Computed values

Cu2BeSiTe4 (I-4)
functional: HSE06+D3
ΔEf: -0.2 eV per atom

HfCu₂Sr₂Se₅ (C2/m)
functional: r2SCAN
ΔEf: -1.5 eV per atom

Ta₄Ag₂O₁₁ (R3̄c)
functional: HSE06
ΔEf: -2.5 eV per atom

alpha-Zn₂BaAs₂
functional: r2SCAN+rVV10
ΔEf: -0.8 eV per atom

SrNiTeO6 (P312)
functional: r2SCAN+rVV10
ΔEf: -1.7 eV per atom

Li₂Si₃O₇ (Pbcm)
functional: r2SCAN
ΔEf: -2.9 eV per atom

CaAlGe2 (P-3m1)
functional: r2SCAN
ΔEf: -0.5 eV per atom

Ga₆Fe₆Mn (Immm)
functional: r2SCAN
ΔEf: -0.1 eV per atom

Co₂FeSc (R3̄m)
functional: r2SCAN
ΔEf: -0.2 eV per atom

Hg₂CaSe₃ (Imm2)
functional: r2SCAN+rVV10
ΔEf: -0.8 eV per atom

Sn₃Se₃S (P2₁/m)
functional: r2SCAN
ΔEf: -0.4 eV per atom

Sn₂Ca₃N₂ (P2₁/m)
functional: HSE06
ΔEf: -0.6 eV per atom